Simulation summary

compound & space group & system & theory & remark & result \\
\hline
Ta$_3$VSe$_8$ & - & nanosheet & DFT-HSE06 & - & computed band gap E$_g$ 0.00 eV \\
MoSSe & - & sheet, -3% biaxial strain in its plane & DFT-PBEsol & - & ionization energy 5.47 eV \\
TaSi$_3$Ge$_4$ & P$\bar{4}$m2, No. 115 & - & MACE-MPA-0 (machine-learned potential) & - & bulk elastic modulus 67 GPa \\
HfV$_4$C$_3$ & P6$_3$/mmc, No. 194 & -1% strain applied along the [0001] axis & DFT-PBEsol & - & V/N 10.9 Å³ per atom \\
ordered Si$_{0.5}$Ge$_{0.5}$ & Pmma, No. 51 & under 3 GPa pressure & SCAN & - & computed lowest direct bandgap 0.747 eV \\
TiAl & P$\bar{6}$m2, No. 187 & ε$_{biax}$ = -2% in the (0001) plane & DFT-PBEsol & without LO-TO splitting & ω$_{max}$(Γ) 344 cm⁻¹ \\
OsFe$_3$B$_4$ & Pm, No. 6 & (001) plane strained biaxially by +2%, remaining dimensions unchanged & DFT-PBE & doubtful & energy relative to the unstrained structure 12.86 meV per atom \\
MgH$_4$O$_2$Cl$_2$ & C2/m, No. 12 & shear strain of +1.12% between the [001] and [010] directions & DFT-PBE & - & energy relative to the unstrained structure 0.022 meV per atom; τ 0.006 GPa \\
ordered Sc$_{0.75}$In$_{0.25}$N & P2$_1$/m, No. 11 & - & mBJ & - & computed band gap E$_g$ 1.74 eV \\
Ti3CoPd2Ge3 & Amm2 & - & DFT (LDA) & doubtful: it includes the strain energy of another functional's geometry & ΔH$_f$ -0.70 eV per atom \\
Al5BN3P3 & Cm & - & DFT-PBE & - & ΔH$_f$ -0.51 eV per atom \\
TiSiO$_4$ & Cmmm, No. 65 & ε$_{biax}$ = -2.25% in the (010) plane & DFT-PBEsol & - & minimum optical phonon frequency ω$_{min}$ at the Γ point (imaginary modes negative) 124.7 cm⁻¹ \\